Calculated properties

V₂Nb₂Ta₃N₇ (P3m1, trigonal) | PBEsol+DMFT | largest screened d-shell local moment in the paramagnetic phase 0.053 μB | largest equal-time local magnetic moment of any d shell 1.686 μB
γ-PdCl2 (P21/c) | PBEsol+DMFT | largest screened d-shell local moment in the paramagnetic phase 0.024 μB | largest equal-time local magnetic moment of any d shell 0.836 μB
Co8In (I4/mmm) | PBEsol+DMFT | largest screened d-shell local moment in the paramagnetic phase 0.826 μB | largest equal-time local magnetic moment of any d shell 1.605 μB | m*/m_band 2.294
AlV₄C₂P (P6̄m2, hexagonal) | PBEsol+DMFT | largest screened d-shell local moment in the paramagnetic phase 0.141 μB | largest equal-time local magnetic moment of any d shell 1.789 μB
dimanganese boride (Mn₂B) (I4/mcm, tetragonal) | PBEsol+DMFT | largest screened d-shell local moment in the paramagnetic phase 0.363 μB | largest equal-time local magnetic moment of any d shell 1.996 μB
Fe₂Mn₄GeSi (P4̄m2, tetragonal), neutral Ge on the Mn site (GeMn) (site 1 of 3), 32 atoms per supercell | PBEsol+DMFT | largest screened d-shell local moment in the paramagnetic phase 2.925 μB | largest equal-time local magnetic moment of any d shell 3.219 μB
SnNiTe₄ (P2/m, monoclinic), neutral Sn monovacancy (VSn), 24 atoms per supercell | PBEsol+DMFT | largest screened d-shell local moment in the paramagnetic phase 0.070 μB | largest equal-time local magnetic moment of any d shell 1.013 μB
Cr₅S₈ (C2/m, monoclinic), neutral Cr monovacancy (VCr) (site 3 of 3), 26 atoms per supercell | PBEsol+DMFT (remark: not the ground state) | largest screened d-shell local moment in the paramagnetic phase 2.717 μB | largest equal-time local magnetic moment of any d shell 3.051 μB
CrRh2Te4 (C2/m) | PBEsol+DMFT | largest screened d-shell local moment in the paramagnetic phase 3.502 μB | largest equal-time local magnetic moment of any d shell 3.719 μB
ZnMn₂V (P4/mmm, tetragonal), (110) surface plane, thickness t = 4.1 Å | PBEsol+DMFT | largest screened d-shell local moment in the paramagnetic phase 1.886 μB | largest equal-time local magnetic moment of any d shell 2.683 μB | m*/m_band 3.333
Pt₇NiZr (Fmm2, orthorhombic) | PBEsol+DMFT | largest screened d-shell local moment in the paramagnetic phase 0.477 μB | largest equal-time local magnetic moment of any d shell 1.052 μB | m*/m_band 1.448
Al₂Ni₃Co₂ (C2/m, monoclinic), neutral Ni monovacancy (VNi) (next to 4 Al, 5 Co and 3 Ni), 28 atoms per supercell | PBEsol+DMFT | largest screened d-shell local moment in the paramagnetic phase 0.720 μB | largest equal-time local magnetic moment of any d shell 1.546 μB